CsC2O2 (C2/m), +2.4% uniaxial strain along [010], other dimensions held by HSE06 → calculated smallest direct gap 4.356 eV